Computed values

NaMnInBr₄ (P2₁/m) was studied in r2SCAN+U+rVV10, where its net magnetization equals 0.00 μB per atom.
Y₂Mn₂Ga₂C (C2/m) was studied in r2SCAN, where its net magnetization equals 0.00 μB per atom.
Within r2SCAN, MnFeRuAl (F4̄3m) is found to have a net magnetization of 0.00 μB per atom.
Within r2SCAN, BaAg₂ZnF₈ (P1̄) is found to have a net magnetization of 0.00 μB per atom.
Within r2SCAN, ScZrFeGe2 (C2/m) is found to have a net magnetization of 0.00 μB per atom.
Within r2SCAN+rVV10, CeBr₂F (R3m) is found to have a net magnetization of 0.25 μB per atom.
Am(IO3)3 (P21/c) was studied in r2SCAN, where its net magnetization equals 0.46 μB per atom.
Within r2SCAN, Y₂CoPt₄Ge₃ (P4̄m2) is found to have a net magnetization of 0.22 μB per atom.